Calculated properties

a-InGaZnO4 (cooling rate 3 K/ps), O atom (bonded to 1 Ga and 2 Zn; 3.03 Å from the defect) at an O vacancy holding one H (charge -1; as H on metal; the missing O was bonded to 2 In and 1 Ga; nearest metals Ga at 1.5 Å, In at 1.8 Å, In at 2.3 Å, Zn at 3.1 Å and Zn at 3.2 Å); DFT (r2SCAN) (remark: not checked against measurements; a learned potential made the glass; it may ionize in a larger cell; metals trap two of the electrons, and in HSE06 such forms are almost never as stable as charge +1; without the cell's charged background, about 0.2 eV higher per unit of positive charge; with the core hole its sign may differ); initial-state O 1s binding-energy shift (relative to its element's mean in the defect-free film): -0.55 eV; initial-state O 1s binding-energy shift (relative to the same atom without the defect): -0.11 eV
amorphous-phase Ga2O3, O atom (bonded to 3 Ga; 2.98 Å from the defect) at interstitial H (charge -1; as a hydroxyl; nearest metals Ga at 2.3 Å, Ga at 2.5 Å, Ga at 2.6 Å, Ga at 2.9 Å and Ga at 3.2 Å); DFT (r2SCAN) (remark: not checked against measurements; a learned potential made the glass; metals trap two of the electrons, and in HSE06 such forms are almost never as stable as charge +1; includes a lasting rearrangement of the glass; without the cell's charged background, about 0.2 eV higher per unit of positive charge; with the core hole its sign may differ); initial-state O 1s binding-energy shift (relative to its element's mean in the defect-free film): 0.05 eV; initial-state O 1s binding-energy shift (relative to the same atom without the defect): 0.08 eV
amorphous In-Ga oxide (In:Ga = 3:1), O atom (bonded to 2 In and 1 Ga; 3.58 Å from the defect) at interstitial H (charge -1; as a hydroxyl; nearest metals Ga at 2.4 Å, Ga at 2.5 Å, In at 2.7 Å, Ga at 2.8 Å and In at 3.0 Å); DFT (r2SCAN) (remark: not checked against measurements; a learned potential made the glass; it may ionize in a larger cell; metals trap two of the electrons, and in HSE06 such forms are almost never as stable as charge +1; includes a lasting rearrangement of the glass; without the cell's charged background, about 0.2 eV higher per unit of positive charge; with the core hole its sign may differ); initial-state O 1s binding-energy shift (relative to its element's mean in the defect-free film): -0.26 eV; initial-state O 1s binding-energy shift (relative to the same atom without the defect): -0.11 eV
In-Ga-Zn oxide (amorphous, 2:1:2 metal atomic ratio), O atom (bonded to 1 In and 2 Ga; to 2 In and 2 Ga without the defect; 1.99 Å from the defect) at an O vacancy holding one H (charge +1; as H on metal; the missing O was bonded to 1 In and 2 Ga; nearest metals Ga at 2.1 Å, Ga at 2.4 Å, In at 2.7 Å, Zn at 3.2 Å and Zn at 3.2 Å); DFT (r2SCAN) (remark: not checked against measurements; a learned potential made the glass; without the cell's charged background, about 0.2 eV higher per unit of positive charge; with the core hole its sign may differ); initial-state O 1s binding-energy shift (relative to its element's mean in the defect-free film): 0.25 eV; initial-state O 1s binding-energy shift (relative to the same atom without the defect): 0.69 eV
amorphous In-Ga-Zn oxide (In:Ga:Zn = 2:3:1), O atom (bonded to 2 In and 1 Ga; 3.88 Å from the defect) at interstitial H (charge -1; as a hydroxyl; nearest metals Ga at 2.3 Å, Ga at 2.4 Å, Ga at 2.5 Å, In at 2.5 Å and In at 2.8 Å); DFT (r2SCAN) (remark: not checked against measurements; a learned potential made the glass; it may ionize in a larger cell; metals trap two of the electrons, and in HSE06 such forms are almost never as stable as charge +1; without the cell's charged background, about 0.2 eV higher per unit of positive charge; with the core hole its sign may differ); initial-state O 1s binding-energy shift (relative to its element's mean in the defect-free film): 0.04 eV; initial-state O 1s binding-energy shift (relative to the same atom without the defect): 0.18 eV
In-Ga-Zn oxide (amorphous, 1:1:4 metal atomic ratio), O atom (bonded to 1 Ga and 3 Zn; 3.95 Å from the defect) at interstitial H (charge -1; as a hydroxyl; nearest metals In at 2.5 Å, Zn at 2.7 Å, Zn at 2.7 Å, Zn at 2.7 Å and Zn at 2.7 Å); DFT (r2SCAN) (remark: not checked against measurements; a learned potential made the glass; metals trap two of the electrons, and in HSE06 such forms are almost never as stable as charge +1; includes a lasting rearrangement of the glass; without the cell's charged background, about 0.2 eV higher per unit of positive charge; with the core hole its sign may differ); initial-state O 1s binding-energy shift (relative to its element's mean in the defect-free film): -0.25 eV; initial-state O 1s binding-energy shift (relative to the same atom without the defect): -0.24 eV
In-Ga-Zn oxide (amorphous, 3:1:2 metal atomic ratio), O atom (bonded to 1 In and 2 Zn; 2.72 Å from the defect) at interstitial H (charge -1; as H on metal; nearest metals Zn at 1.7 Å, In at 1.9 Å, Ga at 2.4 Å, Zn at 3.2 Å and In at 3.3 Å); DFT (r2SCAN) (remark: not checked against measurements; a learned potential made the glass; usually not the lowest form at this charge; without the cell's charged background, about 0.2 eV higher per unit of positive charge; with the core hole its sign may differ); initial-state O 1s binding-energy shift (relative to its element's mean in the defect-free film): -0.17 eV; initial-state O 1s binding-energy shift (relative to the same atom without the defect): -0.20 eV
amorphous In-Ga-Zn oxide (In:Ga:Zn = 5:1:6), O atom (bonded to 2 In, 1 Ga and 1 Zn; 2.96 Å from the defect) at interstitial H (charge -1; as H on metal; nearest metals Zn at 1.7 Å, Zn at 1.8 Å, Zn at 2.7 Å, Zn at 3.1 Å and Zn at 3.2 Å); DFT (r2SCAN) (remark: not checked against measurements; a learned potential made the glass; usually not the lowest form at this charge; without the cell's charged background, about 0.2 eV higher per unit of positive charge; with the core hole its sign may differ); initial-state O 1s binding-energy shift (relative to its element's mean in the defect-free film): 0.61 eV; initial-state O 1s binding-energy shift (relative to the same atom without the defect): -0.01 eV